First-principles data

## KAgIrF7 (C2/c)
DFT-r2SCAN results
site magnetic moment (max.): 0.60 Bohr magnetons
Js: 0.00 T
energetic preference for ferromagnetism over the lowest-lying alternative ordering: -19 meV per magnetic atom